Calculated properties

Crystal; Space group; Functional; Result; experimental value
Mn3Pt; P-4m2; PBEsol+SOC; "D(E) averaged from about 0.4 eV below to about 0.4 eV above EF 1.094 states/eV per atom; maximum atom-resolved spin moment 2.570 μ_B; highest atom-resolved orbital moment mL in absolute value 0.051 μ_B"; Mn3Pt (Cu3Au type, Pm-3m): ordered moment 3 μB (for Mn, 77 K, atomically ordered)
In4GeP2Te; I-42m; PBEsol; bulk modulus B0 53 GPa; -